Computed values

According to r²SCAN, TiNbRu₂ (P4/mmm, No. 123) has an imaginary part of the interband dielectric function at 0.5 eV of 54, an imaginary part of the interband dielectric function at 0.75 eV of 64, an imaginary part of the interband dielectric function at 1 eV of 42, an imaginary part of the interband dielectric function at 1.25 eV of 25, an imaginary part of the interband dielectric function at 1.5 eV of 24 and an imaginary part of the interband dielectric function at 2 eV of 31. At the r²SCAN level, Mg5Ag4In4 (I4/m) shows an imaginary part of the interband dielectric function at 3 eV of 5.6 and an imaginary part of the interband dielectric function at 5 eV of 1.0.